1. fluorine-terminated (0001) surface of α-quartz SiO$_2$ (9.7 F atoms per nm²), etch step (*O)2SiF2 + HCl(g) → (*O)SiClF2 + *OH (HCl breaking the Si-O back bond), A$_{cell}$ = 1.44 nm²: transition-state theory on r2SCAN+rVV10 (remark: this method missed its lab check on barriers) common logarithm of the rate in s⁻¹ per empty site for crossing the barrier from the gas at 1 Torr and 25 °C -18.8, common logarithm of the rate in s⁻¹ per empty site for crossing the barrier from the gas at 1 Torr and 250 °C -9.8, common logarithm of the rate in s⁻¹ per empty site for crossing the barrier from the gas at 1 Torr and 600 °C -4.9, log10(k/s⁻¹) for barrier crossing from the adsorbed state at 25 °C -13.2, log10(k/s⁻¹) for barrier crossing from the adsorbed state at 250 °C -2.9
2. H-terminated Si(100)-(2×1) (one H per dimer atom), etch step (*Si)2(*SiH)SiH + HCl(g) → (*Si)(*SiH)SiHCl + *SiH (HCl breaking the Si-Si back bond; biaxially strained by +2%), A$_{cell}$ = 1.23 nm²: transition-state theory on RPBE//r2SCAN+rVV10 (remark: r2SCAN+rVV10 missed its lab check on barriers) common logarithm of the rate in s⁻¹ per empty site for crossing the barrier from the gas at 1 Torr and 25 °C -24.3, common logarithm of the rate in s⁻¹ per empty site for crossing the barrier from the gas at 1 Torr and 250 °C -12.5, common logarithm of the rate in s⁻¹ per empty site for crossing the barrier from the gas at 1 Torr and 600 °C -6.1